First-principles data

Formula, Space group, Case, Functional, Remark, Defect formation enthalpy ΔHf [eV]
Al3Ag, Pm-3m, "neutral Ag vacancy, 32-atom cell, Al-rich", PET-OMAD-S (machine-learned potential), -, 0.67
VCoSi, F-43m, "neutral Co vacancy, 24-atom cell, from the pure elements", PBE, -, 3.07
ordered Sn0.5Si0.5C, No. 156, "point defect C(i)[0], 36 atoms per supercell, pure elements as reference", PBE, -, 3.72
BaSrRu2O6, Imm2, "neutral Ru vacancy, 30-atom cell, from the pure elements", r2SCAN, doubtful: it includes the strain energy of another functional's geometry, 1.83
Sn3GeO8, Pmmm, "neutral Sn vacancy (site 1 of 3), 24-atom cell, from the pure elements", PBEsol, -, 12.29
A15 Nb3Ge, Pm-3n, "neutral H interstitial, 32-atom cell, Ge-rich", WC, doubtful: it includes the strain energy of another functional's geometry, -0.55
B2 Mg1 Si2, No. 14, "point defect Si(Mg)[0], 30 atoms per supercell, pure elements as reference", PBEsol, -, 0.67
C1 N1 Nb1 Ta1, No. 156, "point defect N(C)[0], 36 atoms per supercell, pure elements as reference", PET-MAD-S 1.6 (machine-learned potential), -, -2.26
B2 C4 Li1, No. 65, "point defect C(B)[0], 28 atoms per supercell, pure elements as reference", PET-OMAD-S (machine-learned potential), -, -1.12
Bi1 F1 Sr1 Te2, -, "point defect V(F)[0] in a sheet, 20 atoms per supercell, pure elements as reference", PBEsol, "doubtful: the k-mesh, or the interpolation on it, may be too coarse", 5.71
W2MoN3, P3m1, "neutral N vacancy (site 5 of 6), 48-atom cell, from the pure elements", PBE, -, 1.26
ordered Sn0.8Ge0.2Se0.2Te0.8, No. 8, "point defect Se(Sn)[0] (site 3 of 4), 30 atoms per supercell, pure elements as reference", PBEsol, -, 1.34
B4 MgO, -, "point defect V(O)[0], O-rich case, periodic cell with 48 atoms", PBEsol, doubtful: it includes the strain energy of another functional's geometry, 6.23
In1 N4 Sc2 Y1, No. 10, "point defect Sc(Y)[0], 32 atoms per supercell, pure elements as reference", PBE, doubtful: it includes the strain energy of another functional's geometry, -0.62
Al10 Mo1 Nb1, No. 148, "point defect Mo(Nb)[0], 48 atoms per supercell, pure elements as reference", PBEsol, -, 0.07
Ag7 Cu1 O4, No. 166, "point defect V(Ag)[0] (site 2 of 3), 24 atoms per supercell, pure elements as reference", PET-OMat-S (machine-learned potential), -, 0.55
ordered PtGe0.5Si0.5, No. 99, "point defect Si(Ge)[0], 32 atoms per supercell, pure elements as reference", MACE-MPA-0 (machine-learned potential), -, -0.56
cubic NbC, -, "point defect N(i)[0], C-rich case, periodic cell with 54 atoms", PBEsol, doubtful, 3.36
ordered Ge1.5Si1.5N4, No. 6, "point defect Ge(Si)[0] (site 1 of 3), 28 atoms per supercell, pure elements as reference", PBE, doubtful: it includes the strain energy of another functional's geometry, 2.52
face-centered cubic Rh, -, "point defect N(i)[0], 27 atoms per supercell, pure elements as reference", r2SCAN, -, 1.83
Hf2Si, I4/mcm, "neutral Si vacancy, 24-atom cell, Si-rich", MACE-MPA-0 (machine-learned potential), -, 3.55
Al3PAs2, P3m1, "neutral Li interstitial, 24-atom cell, from the pure elements", PET-OMat-S+D3(BJ) (machine-learned potential), -, -0.27
Al1 Pd1 Y1, No. 157, "point defect V(Al)[0], 27 atoms per supercell, pure elements as reference", PET-OMat-S (machine-learned potential), -, 1.62
Li3 Sb1, No. 225, "point defect V(Li)[0] (next to 4 Li and 4 Sb), Li-rich case, periodic cell with 32 atoms", SevenNet-0 (machine-learned potential), -, 0.68